When Zn on Mo's site in free-standing monolayer 2H-MoS2 is calculated with rev-vdW-DF2 (remark: not checked against measurements), the E_form (neutral, hcp Zn and bcc Mo references) is 5.44 eV.